{"formula": "wolframite-type MnMoO4", "sg": "P2/c", "xc": "PBEsol", "Mn spin moment [μB]": 3.57}